Simulation summary

DD-r2SCAN predicts that a nitrogen vacancy in zinc blende boron nitride (spin-polarized, total moment 1 μB at charge state +2 and 0 μB at charge state +1) (remark: such values missed their lab check) has a luminescence band width at 0 K for capture of an electron by the defect with charge +2 of 0.72 eV.

r2SCAN meta-GGA gives substitutional titanium on the boron site in cubic boron monoarsenide (space group F-43m) (N↑ − N↓ equivalent to 0 μB at q = +1 and 1 μB at q = 0, higher-lying local minimum at q = 0) (remark: it has rearranged away from the named sites; such values missed their lab check) a luminescence band width at 0 K for capture of an electron by the defect with charge +1 of 0.08 eV and a FWHM at 0 K of the luminescence from hole capture by a centre of charge 0 of 0.13 eV.